At the vdW-DF-cx level, Hf2PdN (space group P63/mmc) shows a density of states within about 0.2 eV of the Fermi energy of 0.688 states/eV per atom.
At the optB86b-vdW level, ZrNbAl4 (space group F-43m) ((001) plane strained biaxially by +0.5%) shows a density of states within about 0.2 eV of the Fermi energy of 0.390 states/eV per atom, a strain energy per atom of 0.736 meV atom⁻¹ and a mean in-plane stress σ∥ (positive = tensile) of 1.438 GPa.
According to v2-sregTM, In4BiSb3 (space group I4mm) has a density of states within about 0.2 eV of the Fermi energy of 0.304 states/eV per atom.
At the PBEsol level, NbMoSi2 (space group P3m1) (constrained to the NbMoAs2 lattice) shows a density of states within about 0.2 eV of the Fermi energy of 0.669 states/eV per atom.
According to LAK, HgGaS2 (space group I4/mcm) (on the lattice of InGaS2) has a density of states within about 0.2 eV of the Fermi energy of 0.293 states/eV per atom.
At the HISS level, CaAu2Ge2 (space group I4/mmm) shows a density of states within about 0.2 eV of the Fermi energy of 0.245 states/eV per atom.
At the HISS+SOC level, 1T-SiTe2 (uniaxial [11-20] strain of -1%) shows a density of states within about 0.2 eV of the Fermi energy of 0.254 states/eV per atom and a mean carrier speed at the Fermi energy of 5.089 10⁵ m/s.
At the rMS-RPBEl level, Ti2SSe2Te (space group P3m1) shows a density of states within about 0.2 eV of the Fermi energy of 0.326 states/eV per atom.
At the PBEsol level, BaYPd2P2 (space group P-3m1) shows a density of states within about 0.2 eV of the Fermi energy of 0.240 states/eV per atom, a GH of 41.47 GPa, a polycrystalline Young's modulus (Hill) of 108.8 GPa, a c11 of 180.1 GPa, a c12 of 99.89 GPa and a c13 of 51.14 GPa.
According to BEEF-vdW, IrPt2 (space group P-3m1) has a density of states within about 0.2 eV of the Fermi energy of 1.673 states/eV per atom, a mean carrier speed at the Fermi energy of 3.659 10⁵ m/s, a direction-averaged Drude plasma frequency of 7.391 eV, an in-plane Drude plasma frequency of 7.530 eV, a c-axis Drude plasma frequency of 7.107 eV and a ρ0λ averaged over transport directions of 4.516 10⁻¹⁶ Ω m².
According to WC, TiW4 (space group R-3m) has a density of states within about 0.2 eV of the Fermi energy of 0.443 states/eV per atom.
According to MS1, Heusler NbRu2Al (uniaxial [111] strain of +0.5%) has a density of states within about 0.2 eV of the Fermi energy of 0.040 states/eV per atom, a strain energy per atom of 0.346 meV atom⁻¹ and a σ (uniaxial, tension positive) of 1.724 GPa.
According to PBEsol, Mg4LaSi3 (space group P4/mmm) (on the lattice of Mg4LaGa3) has a density of states within about 0.2 eV of the Fermi energy of 0.347 states/eV per atom.
According to MS0, Nb3IrRu2 (space group P4/mmm) has a density of states within about 0.2 eV of the Fermi energy of 0.772 states/eV per atom.
At the r2SCAN level, WMoPt4 (space group P4/mmm) (uniaxial [001] strain of +2.4%) shows a density of states within about 0.2 eV of the Fermi energy of 0.627 states/eV per atom and a σ (uniaxial, tension positive) of 7.125 GPa.
According to optB88-vdW, InGa3As2Sb2 (space group R3m) has a density of states within about 0.2 eV of the Fermi energy of 0.039 states/eV per atom.
At the PBEsol level, AgIn2 (space group R-3m) shows a density of states within about 0.2 eV of the Fermi energy of 0.392 states/eV per atom and a mean carrier speed at the Fermi energy of 11.37 10⁵ m/s.
According to r²SCAN-L, Mg3Sr (space group Fm-3m) has a density of states within about 0.2 eV of the Fermi energy of 0.633 states/eV per atom and a mean carrier speed at the Fermi energy of 5.346 10⁵ m/s.
According to HSE12s, MoInZn2 (space group P4/mmm) has a density of states within about 0.2 eV of the Fermi energy of 0.499 states/eV per atom.
According to PBEsol, ScAsS2 (space group C2/c) has a density of states within about 0.2 eV of the Fermi energy of 0.201 states/eV per atom.
According to PBEsol, InB2P2Sb (space group P3m1) has a density of states within about 0.2 eV of the Fermi energy of 0.179 states/eV per atom, a GH of 46.32 GPa, a polycrystalline Young's modulus (Hill) of 118.7 GPa, a c11 of 135.3 GPa, a c12 of 57.67 GPa and a c13 of 54.31 GPa.
According to PBEsol, Mg6ZnAl (space group Amm2) has a density of states within about 0.2 eV of the Fermi energy of 0.371 states/eV per atom.
At the OFR2 level, ReRhCoSi (space group F-43m) (constrained to the MnRhCoSi lattice) shows a density of states within about 0.2 eV of the Fermi energy of 1.385 states/eV per atom, a mean carrier speed at the Fermi energy of 2.178 10⁵ m/s, a spin polarisation near the Fermi level of -39.76 % and a maximum local spin moment of 1.093 μB.
According to r²SCAN-L, hcp Ba has a density of states within about 0.2 eV of the Fermi energy of 1.720 states/eV per atom and a mean carrier speed at the Fermi energy of 2.467 10⁵ m/s.